Computed values

According to r²SCAN, a Ga atom (bonded to 4 O; 3.08 Å from the defect) (the lower in coupling of 2 such) at an O vacancy holding two H (charge 0; as two H on metals; the missing O was bonded to 2 In and 2 Ga; nearest metals Ga at 1.8 Å, In at 2.1 Å, Ga at 2.4 Å, In at 2.5 Å and In at 3.6 Å) in amorphous InGaZnO4 (cooled at 270 K/ps) (remark: such values missed their lab check; a learned potential made the glass) has a quadrupole interaction constant C_Q of the ⁷¹Ga nucleus of 14.6 MHz and an electric field gradient asymmetry parameter of 0.53.
According to r2SCAN+rVV10, the reaction C6H15OSi* + H* → C6H16OSi at a full inhibitor layer of (tert-butyl)(dimethylamino)dimethylsilane (bound by SiMe2(tBu)(NMe2) + H* → SiC6H15* + C2H7N; 2.1 per nm²) on a-SiO2 with a surface OH coverage of 4.1 per nm² (1.45 nm² of surface per supercell) (remark: this method missed its lab check on layers' densities and losses; one patch of a glass that a learned potential made; the products lie above the transition state; the slab has a lower form) has a barrier height of 1.37 eV.